DFT results

compound, space group, method, remark, result
Au1 Cu1 Rh1 Zn1, F-43m, PET-OMat-S (machine-learned potential), -, cell volume per atom 14.3 Å³ per atom
Cl6 Rb2 Ta1, Fm-3m, r2SCAN+SOC, "doubtful: the average over energy may be far from the value at the Fermi level itself, and can even change the other way", density of states N(E) averaged over approximately E_F ± 0.2 eV 0.933 states/eV per atom